When In on Ni's site in NiAl in Pm-3m is calculated with RPBE (remark: not checked against measurements), the ΔEf relative to the most stable In site (Ni-rich limit set by E_f = 0 for a native defect) is 2.52 eV, the ΔEf relative to the most stable In site (Al-rich limit set by E_f = 0 for a native defect) is 0.71 eV and the formation energy relative to the most stable In site, at the midpoint of the chemical potential range is 1.62 eV.